Within rev-vdW-DF2, the reaction Ni(CH2CHCH2)2* → Ni(CH2CHCH2)(CH2CCH2)* + H* on Si-terminated NiSi2(111) precovered with 15.6 Ni per nm² (1.15 nm² cell) is found to have a C-H distance in the transition state (breaking bond) of 1.82 Å, a magnitude of the transition state's imaginary frequency (rigid slab) of 491 cm-1, a net Bader charge on the adsorbate in the transition state of -0.51 e and a zero-point correction to the forward barrier of -0.16 eV.